Computed values

Calculations on a neutral H interstitial in InGa2As2Sb in Cm (36-atom cell) with DFT (LDA) yield a calculated gap between filled and empty levels of 0.000 eV.
Calculations on the (100) surface of β-RbCrCl3 in C2/m (12.0 Å film) with DFT-HSE06 (remark: not the ground state) yield an ionization energy of 5.1 eV.
With SCAN+rVV10, we obtain for Ge1 Pt8 in I4/mmm (remark: doubtful: it includes the strain energy of another functional's geometry) an energy of formation of -0.1 eV/atom.
With EAM (force field), we obtain for the (101) surface of CoAg2Cu2 in I4/mmm (8.1 Å film) a surface energy of 1.5 J/m2.
Calculations on Cs3 O4 Pt1 in I4/mmm with DFT-r2SCAN yield a density of states within about 0.2 eV of the Fermi level of 1.472 states/eV per atom.
Calculations on Sc_Ta in TaTe4 (tantalum tetratelluride) in C2/c (site fraction 1/6) with DFT-PBEsol yield a lattice constant a of 9.195 Å, a lattice constant b of 9.220 Å, a lattice constant c of 6.837 Å, a mean distance from the doped site to its 8 nearest neighbours of 2.932 Å and a change in volume per atom of 0.793 %.
With EAM (force field), we obtain for Ta2Mo9 in P-1 a lowest optical phonon at the zone centre (negative if imaginary) of 100.9 cm⁻¹.
With HLE16, we obtain for the (11-20) ordered In0.5Al0.5As surface in P3m1 (16.6 Å thick) a calculated band gap of 1.4 eV.
Calculations on PtGe2 (platinum digermanide) in Pnnm with WC (remark: doubtful: it includes the strain energy of another functional's geometry) yield an energy of formation of -0.3 eV/atom.
Calculations on the (010) Au1 Ni3 Sn3 surface in Cm (4.0 Å thick) with DFT-HSE06 (remark: doubtful: it includes the strain energy of another functional's geometry) yield a surface energy of 1.2 J/m2.
Calculations on the (110) O4 W1 Zr1 surface in I41/amd (7.0 Å thick) with DFT-HSE06 yield a work function of 3.3 eV.
With PBEsol+DMFT, we obtain for TiMnCrO6 in P312 (remark: not the ground state) a largest lasting moment of a d shell in the paramagnet of 2.859 μB and a largest instantaneous moment of a d shell of 3.077 μB.
With vdW-DF3-opt1, we obtain for Ba1 Ni3 Zn2 in P6/mmm a density of states within about 0.4 eV of the Fermi level of 0.499 states/eV per atom.
Calculations on Ag1 As1 Ni2 O6 in R3 with r²SCAN+rVV10 yield a largest spin moment on one atom of 1.618 μB.
Calculations on the (101) Ag2 Gd1 surface in I4/mmm (13.7 Å thick) with DFT-PBEsol yield a work function of 4.1 eV.
Calculations on a sheet of Mo2 S1 Se1 Te2 with DFT (LDA) yield a calculated band gap of 1.3 eV.
With DFT-HSE06, we obtain for K substituting for Ag in Cs2AgBiCl6 double perovskite in Fm-3m (1 in 4) (remark: doubtful: it includes the strain energy of another functional's geometry) a substitution energy of -2.7 eV.
With r²SCAN+rVV10, we obtain for Ga_W (site 1 of 2) in Mo1 Te8 V1 W2 in Pmm2 (site fraction 1/4) a lattice constant a of 3.568 Å, a lattice constant b of 14.32 Å, a lattice constant c of 6.224 Å, a mean distance from the doped site to its 6 nearest neighbours of 2.738 Å and a change in volume per atom of 2.854 %.
With DFT-HSE06, we obtain for pyrite-type palladium diselenide (remark: doubtful: it includes the strain energy of another functional's geometry) an energy of formation of -0.3 eV/atom.
Calculations on MgMo3S4 in P-1 with DFT-HSE06 yield a calculated widest gap near the Fermi level of 1.909 eV and a calculated gap between filled and empty levels of 1.909 eV.
Calculations on neutral Ba_Ca in ordered Ba0.5Sr0.25Ca0.25 in F-43m (32-atom host supercell, chemical potentials taken from the elemental phases) with SG4 yield a defect formation energy of 0.0 eV.
Calculations on As_Ge (site 1 of 5) in C2 Ge5 Si6 Sn1 in P1 (site fraction 1/10) with DFT-PBEsol yield a substitution energy of 0.3 eV.
With vdW-DF2, we obtain for the (11-20) surface of RbNaHg2Br6 in R-3 (3.6 Å film) (remark: doubtful: the cells may differ in a second way, such as a distortion that only some of them made, so their differences needn't come from the stated change) an electron affinity of 4.0 eV.
Calculations on Cd1 Mg5 S6 in C2/m with DFT-HSE06 yield a calculated band gap of 3.1 eV.
Calculations on Ge1 Ni1 Pt5 Si2 in I-4m2 with PBEsol+DMFT yield a largest lasting moment of a d shell in the paramagnet of 0.061 μB, a largest instantaneous moment of a d shell of 0.973 μB and a mass enhancement of the quasiparticles of 1.077.
Calculations on As_Au in Au1 Cr1 Mn2 N1 in P2 (site fraction 1/6) with DFT-PBEsol yield a density of states within about 0.4 eV of the Fermi level of 0.872 states/eV per atom, a spin polarisation near the Fermi level of 0.52 %, a net spin moment of the cell of 2.474 μB and a largest spin moment on one atom of 2.696 μB.
With PBEsol+D3(BJ), we obtain for neutral V_Cd (site 1 of 4) in Cd4 Hg2 S3 Te3 in P1 (24-atom host supercell, chemical potentials taken from the elemental phases) (remark: doubtful: it includes the strain energy of another functional's geometry) a defect formation energy of 2.8 eV.
With DFT-PBEsol, we obtain for P_Si in a sheet of SiC (silicon carbide) (x_P = 4.17%) a net spin moment of the cell of 1 μB and a largest spin moment on one atom of 0.126 μB.
Calculations on B1 Ga2 N2 P1 in Imm2 with DFT-r2SCAN (remark: doubtful) yield a mean electron mass of 0.35 m_e.
Calculations on the (100) Ga2 Mo1 Nb2 surface in P4/mbm (6.7 Å thick) with DFT-PBEsol yield a work function of 4.3 eV.
With DFT-PBEsol, we obtain for F6 Ni1 Pd1 in R-3 a volume of 12 Å³/atom.
Calculations on SrPtPdO6 in P312 with SevenNet-0 (machine-learned potential) yield a bulk modulus of 91 GPa.